First-principles data

## Cl2 on low-cristobalite SiO2(101) with OSiMe3 and OH densities of 2.4 and 2.4 per nm², respectively, undissociated, 0.61 molecules/nm²
r²SCAN+rVV10 results
remark: distant slab atoms move, so it may depend on the cell's size; one of several forms of this termination; at best metastable, as a reacted form is lower in r2SCAN+rVV10
distortion energy of the surface on adsorption: 0.05 eV
adsorbate distortion energy: 0.00 eV
interaction energy (E_int) of the distorted fragments, adsorbate and surface: -0.44 eV
non-local van der Waals contribution to the adsorption energy: -0.23 eV
change in zero-point energy upon adsorption: 0.02 eV
highest adsorbate harmonic frequency: 519 cm^-1

## adsorbed HfI4 on unpassivated Si(100) with a p(2×2) buckled-dimer reconstruction, undissociated, 0.85 molecules/nm²
r²SCAN+rVV10 results
distortion energy of the surface on adsorption: 0.92 eV
adsorbate distortion energy: 3.39 eV
interaction energy (E_int) of the distorted fragments, adsorbate and surface: -6.58 eV
non-local van der Waals contribution to the adsorption energy: -0.58 eV
change in zero-point energy upon adsorption: 0.01 eV
highest adsorbate harmonic frequency: 179 cm^-1